{"compound": "Sr3CaBr8 (strontium calcium bromide)", "space_group": "R-3m, #166", "method": "r2SCAN+rVV10", "electron mass (in the ab plane) [m_e]": 0.47, "electron mass (along c) [m_e]": 0.60}
{"compound": "Zr3Cu2Zn4", "space_group": "Cccm", "method": "r2SCAN", "magnetisation [T]": 0.016, "spin polarisation at Fermi level [%]": 3}
{"compound": "Mg-Au-Zn compound MgAuZn4", "space_group": "Cmcm, #63", "method": "r2SCAN", "electrons per atom (filled shells, Au 5d)": 9.8, "band centre from the Fermi level (filled shells, Au 5d) [eV]": -5.39, "electrons per atom (filled shells, Zn 3d)": 10, "band centre from the Fermi level (filled shells, Zn 3d) [eV]": -7.66}
{"compound": "Na2PrErTe4 (sodium praseodymium erbium telluride)", "space_group": "P2/m, #10", "method": "r2SCAN+rVV10", "electron mass (along b) [m_e]": 0.37, "electron mass (normal to the bc plane) [m_e]": 0.45, "electron mass (along c) [m_e]": 0.70}
{"compound": "CdSeTeZn", "space_group": "R3m, #160", "method": "r2SCAN+rVV10", "field gradient Vzz (Cd) [×10²¹ V/m²]": -1.90, "field gradient's asymmetry (Cd)": 0.00, "field gradient Vzz (Zn) [×10²¹ V/m²]": -0.44, "field gradient's asymmetry (Zn)": 0.00, "quadrupole coupling size (Zn) [MHz]": 1.31, "highest NQR line (Zn) [MHz]": 0.392}
{"compound": "Ba4AgSn3O12 (barium silver tin oxide)", "space_group": "Im-3m, #229", "method": "r2SCAN", "states at Fermi level with spin-orbit coupling [per eV per atom]": 0.06}
{"compound": "PSbZr2", "space_group": "P63/mmc, #194", "method": "r2SCAN", "elastic constant (C11) [GPa]": 185, "elastic constant (C12) [GPa]": 75.1, "elastic constant (C13) [GPa]": 90.4, "elastic constant (C33) [GPa]": 207, "elastic constant (C44) [GPa]": 112}
{"compound": "Sc3Ru3GeP2", "space_group": "P-62m", "method": "r2SCAN", "electrons per atom (filled shells, Sc 3d)": 1.9, "band centre from the Fermi level (filled shells, Sc 3d) [eV]": -2.68, "electrons per atom (filled shells, Ru 4d)": 7.5, "band centre from the Fermi level (filled shells, Ru 4d) [eV]": -2.49, "electrons per atom (filled shells, Ge 4s)": 1.3, "band centre from the Fermi level (filled shells, Ge 4s) [eV]": -9.99}
{"compound": "Li4PbCu3F12 (lithium lead copper fluoride)", "space_group": "Im-3, #204", "method": "r2SCAN+U", "formation energy [eV/atom]": -2.52}
{"compound": "MoPd6Zn", "space_group": "P4/mmm", "method": "r2SCAN", "nearest neighbours (Mo–Pd) [Å]": 2.72, "nearest neighbours (Pd–Pd) [Å]": 2.72, "nearest neighbours (Pd–Zn) [Å]": 2.75}
{"compound": "Pu-Os compound Pu5Os3", "space_group": "I4/mcm, #140", "method": "r2SCAN", "states at the Fermi level per eV per atom of its element (Pu 6d)": 0.39, "states at the Fermi level per eV per atom of its element (Pu 5f)": 1.65, "states at the Fermi level per eV per atom of its element (Os 5d)": 0.60}
{"compound": "Rb4U3SnS12 (rubidium uranium tin sulfide)", "space_group": "Im-3m, #229", "method": "r2SCAN with spin–orbit coupling", "valence spin splitting [meV]": 0.00, "valence spin splitting coefficient α [eV Å]": 0.00, "conduction spin splitting [meV]": 0.00, "conduction spin splitting coefficient α [eV Å]": 0.00}
{"compound": "RbFeCrF6", "space_group": "C2", "method": "HSE06", "sizes of the largest moments within atomic spheres (Fe) [μB]": 3.51, "sizes of the largest moments within atomic spheres (Cr) [μB]": 2.43}
{"compound": "Ca5Ge2N6", "space_group": "C2/c", "method": "HSE06", "calculated band gap [eV]": 3.19}
{"compound": "As5Ba8Cl", "space_group": "I-4, #82", "method": "r2SCAN+rVV10", "calculated least direct gap [eV]": 1.34}
{"compound": "Fe-Pt-In compound Fe2Pt8In", "space_group": "C2/m, #12", "method": "r2SCAN", "states at the Fermi level [per eV per atom]": 0.63}
{"compound": "W3Fe3C (tungsten iron carbide)", "space_group": "Fd-3m, #227", "method": "r2SCAN", "plasma frequency [eV]": 2.60, "rms Fermi velocity [×10⁵ m/s]": 2.16, "resistivity times mean free path [×10⁻¹⁶ Ω m²]": 17.1, "spin polarisation of current [%]": 1}
{"compound": "ScMoC2", "space_group": "R-3m", "method": "r2SCAN", "shear modulus [GPa]": 184, "Young's modulus [GPa]": 445, "Poisson ratio": 0.21, "density [g/cm³]": 6.17, "hydrostatic bulk modulus [GPa]": 257, "universal anisotropy index": 0.15}
{"compound": "Ba2Cu2O10PtSrY2", "space_group": "C2/m, #12", "method": "r2SCAN shifted to the HSE06 gap", "onset of direct absorption at 1 per μm [eV]": 3.68, "calculated onset above band gap [eV]": 0.13, "onset of direct absorption at 10 per μm [eV]": 3.71, "direct absorption at 589 nm [per μm]": 0.00, "efficiency of an ideal solar cell 0.5 μm thick by direct absorption [%]": 0.4}
{"compound": "GaCr4N3 (gallium chromium nitride)", "space_group": "Cmcm, #63", "method": "r2SCAN", "calculated band gap [eV]": 0.00}
{"compound": "Mg-Ti-Au compound Mg3TiAu12", "space_group": "P4/mmm, #123", "method": "r2SCAN", "mean Bader basin volume (Mg) [Å³]": 5.7, "mean Bader basin volume (Ti) [Å³]": 10.3, "mean Bader basin volume (Au) [Å³]": 20.9}
{"compound": "C16H14K2N6O5", "space_group": "C2, #5", "method": "r2SCAN+rVV10", "electrons per atom (filled shells, N 2p)": 3.1, "band centre from the valence band top (filled shells, N 2p) [eV]": -4.31, "electrons per atom (filled shells, H 1s)": 0.6, "band centre from the valence band top (filled shells, H 1s) [eV]": -5.74}
{"compound": "Ni8N (nickel nitride)", "space_group": "Fm-3m, #225", "method": "r2SCAN", "reflectance (450 nm) [%]": 57, "reflectance (550 nm) [%]": 59, "reflectance (633 nm) [%]": 62, "reflectance (650 nm) [%]": 62}
{"compound": "La[B(OH)4](SO4)·H2O", "space_group": "P-1", "method": "r2SCAN+rVV10 shifted to the HSE06 gap", "refractive index at long wavelengths": 1.58, "electronic permittivity": 2.49, "refractive index at 589 nm": 1.59, "birefringence at long wavelengths": 0.031, "birefringence at 589 nm": 0.032, "Abbe number": 87}